RPBE//rev-vdW-DF2 gives the elementary step MoO2I* + * → MoO2* + I* on Mo(110) (remark: a bond is so stretched that an adsorbate may be little more than its pieces) an activation barrier from the adsorbed reactant of 0.06 eV.
rev-vdW-DF2 predicts that the reaction Ru(dmbd)(CO)3* → Ru(CO)3* + dmbd* on Ru(0001) precovered with 3.8 NH per nm² (1.59 nm² cell, dmbd: 2,3-dimethylbutadiene) (remark: this method missed its lab check on clean surfaces' barriers; a lower path may have been missed; only an estimate, as no saddle converged) has an activation barrier from the adsorbed reactant of 1.83 eV and an energy of the transition state relative to the gas-phase reactant of -1.30 eV.
rev-vdW-DF2 gives CHCHO* → HCO* + CH* on Ni(111) (remark: this method missed its lab check) an activation barrier from the adsorbed reactant of 0.77 eV.
r2SCAN+rVV10//rev-vdW-DF2 gives the reaction cyclo[C(CF3)CHC(CF3)OSiO]* → SiOC(CF3)(CHC(CF3)(O))* on Rh(111) (remark: the same calculation in rev-vdW-DF2 missed its lab check; the slab's lower magnetic state isn't used) an activation barrier from the adsorbed reactant of 0.18 eV.
optB88-vdW//rev-vdW-DF2 gives AlHI* → AlI* + H* on the Al-terminated θ-CuAl2(001) surface (remark: the same calculation in rev-vdW-DF2 missed its lab check) an activation barrier from the adsorbed reactant of 0.48 eV.
RPBE//rev-vdW-DF2 predicts that the reaction Ir(EtCp)(cod)* → Ir(cyclo[CCH2CH2CHCHCH2CH2CH])(EtCp)* + H* on Ir(111) precovered with 7.4 O per nm² (1.61 nm² cell, cod: 1,5-cyclooctadiene) (remark: includes a transfer of charge that depends on the cell, and is probably overstated; the reactant is unbound in this method, so this means little) has an activation barrier from the adsorbed reactant of 1.77 eV.
rev-vdW-DF2 predicts that bond cleavage in Mo(PF3)6* yielding Mo(PF3)5* and PF3* on a hexagonal MoSi2(10-11) surface terminated by Si atoms (remark: this method missed its lab check) has an activation barrier from the adsorbed reactant of 1.36 eV and an energy of the transition state relative to the gas-phase reactant of 0.86 eV.
rev-vdW-DF2 predicts that splitting of chemisorbed TiBr2 into adsorbed TiBr and a bromine adatom on Si-terminated C54-type TiSi2(111) (remark: this method missed its lab check) has an activation barrier from the adsorbed reactant of 0.33 eV.
r2SCAN+rVV10//rev-vdW-DF2 predicts that the reaction cyclo[CH(SiH2)CHCHCHCH]* → (Cp)* + SiH2* on Sc/Si-terminated ScSi(010) (axes c < a < b) (remark: the same calculation in rev-vdW-DF2 missed its lab check; the program warned about an electronic state) has an activation barrier from the adsorbed reactant of 0.33 eV.
optB88-vdW//rev-vdW-DF2 gives the elementary step SiFN(CH3)2* → N(CH3)2* + SiF* on Si-terminated PtSi(011) (b < a < c setting) (remark: the same calculation in rev-vdW-DF2 missed its lab check) an activation barrier from the adsorbed reactant of 0.56 eV.
optB88-vdW//rev-vdW-DF2 predicts that the reaction CH3O* → CH3* + O* on Si-terminated ZrSi2(021) (axes c < a < b) (remark: the same calculation in rev-vdW-DF2 missed its lab check) has an activation barrier from the adsorbed reactant of 1.49 eV.
rev-vdW-DF2 predicts that the formation of MoF* and NH* from Mo(NH)F* on the Mo/N-terminated (001) facet of β-phase Mo2N (remark: this method missed its lab check; the barrier may be far too high, as the path may not begin at the reactant's lowest pose) has an activation barrier from the adsorbed reactant of 1.22 eV.
rev-vdW-DF2 predicts that the elementary step Hf(NH3)* → Hf(NH2)* + H* at the Hf/N-terminated (100) surface of HfN (remark: this method missed its lab check; the program warned about an electronic state; the barrier may be too low, as DFT didn't follow the whole path) has an activation barrier from the adsorbed reactant of 0.33 eV.
optB88-vdW//rev-vdW-DF2 predicts that the reaction AlH(CH3)2* → Al(CH3)2* + H* on Al/Rh-terminated RhAl(110) (remark: the same calculation in rev-vdW-DF2 missed its lab check; a bond is so stretched that an adsorbate may be little more than its pieces; the top lies below the separated reactants or products) has an activation barrier from the adsorbed reactant of 0.06 eV.
rev-vdW-DF2 predicts that the reaction SiH2Cl* → SiHCl* + H* on Ni/Si-terminated NiSi(111) (remark: this method missed its lab check) has an activation barrier from the adsorbed reactant of 0.47 eV.
RPBE//rev-vdW-DF2 predicts that loss of one I atom from adsorbed MoI2 to the surface, forming MoI* and I*, on Si-terminated Mo3Si(110) has an activation barrier from the adsorbed reactant of 0.33 eV.